We ran HSE12 on a (110)-oriented surface of Nb<sub>5</sub>CrMn<sub>4</sub> in P4/mmm, tetragonal (6.4 Å thin film) and found that its calculated E<sub>g</sub> is 0.00 eV.

When Zn substituting for Pt (next to 4 Ag and 8 Pt) in ZrPt6Ag in P4/mmm (4.17% Zn) is calculated with HISS, the average DOS within approximately ±0.4 eV of the Fermi level is 0.509 states/eV per atom.

When a neutral native I interstitial (I<sub>i</sub>) in RbZnI<sub>3</sub> in C2/m, monoclinic (simulation box of 30 atoms) is calculated with r2SCAN+D3(BJ), the M<sub>tot</sub> per cell is 1 Bohr magnetons and the largest on-site spin moment is 0.508 Bohr magnetons.

We ran HSE06 on a Cd dopant on an Al site (CdAl) (4-fold site) in CaAl<sub>2</sub>SiO<sub>6</sub> in Cc, monoclinic (substituted fraction x = 1/8) and found that its a-axis length is 9.891 Å, its length of lattice vector b is 8.649 Å, its cell length c is 5.330 Å, its avg. dopant–NN distance (4 neighbors) is 2.087 Å and its atomic volume change ΔΩ/Ω<sub>0</sub> is 3.920 %.

When the (010) surface of LiLa2ReO6 in P21/c (5.7 Å film) is calculated with r2SCAN, the calculated E<sub>g</sub> is 1.65 eV.

When PdFe<sub>6</sub> in C2/m, monoclinic is calculated with PBEsol, the magnetic moment per atom is 2.25 μB/atom.

We ran HSE06 on a (11-20)-oriented surface of Ti<sub>4</sub>C<sub>2</sub>GeSn in P-6m2, hexagonal (4.7 Å thin film) and found that its electron work function is 3.34 eV.

When a (10-10)-oriented surface of NaTl<sub>2</sub>CrCl<sub>6</sub> in P-3m1, trigonal (6.0 Å thin film) is calculated with r2SCAN+rVV10, the CBM depth below vacuum is 4.14 eV.

When a neutral missing N atom (VN) (6-fold site) in Zr<sub>3</sub>TiNb<sub>3</sub>N<sub>8</sub> in R-3m, rhombohedral (30 atoms per supercell, pure elements as reference) is calculated with MACE-MPA-0 (machine-learned potential), the E<sub>form</sub> is 2.32 eV.

We ran r2SCAN+D3(BJ) on a nanosheet of Pt<sub>3</sub>SeS<sub>5</sub> in Cm, monoclinic (1L) (remark: doubtful) and found that its ionization potential is 6.33 eV.

We ran r2SCAN on an Al dopant on a Pd site (AlPd) in cubic palladium diselenide (substituted fraction x = 1/8) and found that its a-axis length is 6.245 Å, its avg. dopant–NN distance (6 neighbors) is 2.609 Å and its atomic volume change ΔΩ/Ω<sub>0</sub> is 0.408 %.

We ran r2SCAN on the (100) surface of ScHf2Zn9 in C2/m (4.2 Å film) and found that its electron work function is 4.17 eV.

When a (110)-oriented surface of Zr<sub>3</sub>Pd<sub>2</sub>In in P4/mmm, tetragonal (4.4 Å thin film) is calculated with HSE06, the average DOS within approximately ±0.2 eV of the Fermi level is 0.900 states/eV per atom.

We ran HISS on a neutral missing O atom (VO) in Sc<sub>6</sub>Ga<sub>2</sub>O in Fm-3m, cubic (simulation box of 36 atoms) and found that its average DOS within approximately ±0.4 eV of the Fermi level is 0.848 states/eV per atom.

We ran r2SCAN+D3(BJ) on a Mo dopant on an Ag site (MoAg) in silver aluminum ditelluride in I-42d, tetragonal (substituted fraction x = 1/8) and found that its M<sub>tot</sub> per cell is 5 Bohr magnetons and its largest on-site spin moment is 3.515 Bohr magnetons.

We ran r2SCAN on an Au dopant on an Ag site (AuAg) in AgHg<sub>2</sub>BSe<sub>4</sub> in I-4, tetragonal (substituted fraction x = 1/4) and found that its ΔE<sub>sub</sub> is 0.57 eV.

When a (010)-oriented surface of In<sub>4</sub>AlP<sub>2</sub>Sb<sub>3</sub> in Imm2, orthorhombic (8.8 Å thin film) is calculated with PBEsol, the CBM depth below vacuum is 4.14 eV.

We ran PBEsol+SOC on a Ti dopant on a Si site (TiSi) (site 2 of 3) in orthorhombic barium silicide (substituted fraction x = 1/16) and found that its M<sub>tot</sub> per cell is 1.982 Bohr magnetons, its largest on-site spin moment is 1.030 Bohr magnetons and its largest orbital moment magnitude on any atom is 0.035 Bohr magnetons.

When a (11-20)-oriented surface of InAlPSb in R3m, rhombohedral (10.5 Å thin film) is calculated with HSE06, the calculated E<sub>g</sub> (direct) is 1.417 eV.

We ran LDA on strontium carbonate in P2<sub>1</sub>/m, monoclinic (remark: doubtful) and found that its electron effective mass m* is 1.09 m₀.

When VW<sub>2</sub>Si<sub>6</sub> in I4/mmm, tetragonal is calculated with r2SCAN, the cell volume per atom is 13.1 A^3/atom.

When Ca<sub>2</sub>Ti<sub>2</sub>S<sub>5</sub>O in Fmm2, orthorhombic is calculated with HSE06, the calculated E<sub>g</sub> is 0.89 eV.

We ran r2SCAN on a Fe dopant on a Co site (FeCo) (4-fold site) in Hf<sub>2</sub>Co<sub>12</sub>Si<sub>7</sub> in P-6, hexagonal (substituted fraction x = 1/24) (remark: doubtful: the moment doesn't fit the electron count, so bands are partly filled on this k-mesh) and found that its M<sub>tot</sub> per cell is 14.57 Bohr magnetons and its largest on-site spin moment is 2.497 Bohr magnetons.

When a (110)-oriented surface of Pd<sub>4</sub>P in I4<sub>1</sub>/a, tetragonal (3.6 Å thin film) is calculated with HSE06, the average DOS within approximately ±0.2 eV of the Fermi level is 0.416 states/eV per atom.

When BaInSb in Pnma, orthorhombic is calculated with HSEsol, the calculated E<sub>g</sub> is 0.00 eV.

We ran r2SCAN+rVV10 on a neutral Co vacancy in Be4CoAl in F-43m (48-atom cell) and found that its M<sub>tot</sub> per cell is 1 Bohr magnetons and its largest on-site spin moment is 0.176 Bohr magnetons.

When the (110) surface of CaLaZn in I4mm (7.6 Å film) is calculated with r2SCAN, the calculated E<sub>g</sub> is 0.00 eV.

We ran PET-MAD-S 1.6 (machine-learned potential) on a neutral B interstitial in Sn2Te3 in R-3m (35-atom cell, Sn-rich) (remark: doubtful: it includes the strain energy of another functional's geometry) and found that its E<sub>form</sub> is 1.78 eV.

We ran r2SCAN+rVV10 on a neutral missing Y atom (VY) (site 3 of 3) in LaY<sub>3</sub>O<sub>6</sub> in R3, rhombohedral (70 atoms per supercell, pure elements as reference) and found that its E<sub>form</sub> is 14.12 eV.

When TiSn<sub>2</sub>TaS<sub>8</sub> in P2/m, monoclinic is calculated with rVV10, the bulk modulus K is 38 GPa.

We ran PBEsol+D3 on a (110)-oriented surface of Cs<sub>5</sub>AgBr<sub>4</sub> in I4/mmm, tetragonal (3.6 Å thin film) and found that its ionization potential is 3.28 eV.

When Mg<sub>5</sub>Au<sub>3</sub> in I4/mcm, tetragonal is calculated with r2SCAN, the a-axis length is 10.60 Å, the cell length c is 5.338 Å, the mass density is 7.894 g cm⁻³, the mean NN distance is 2.762 Å and the shortest interatomic contact is 2.669 Å.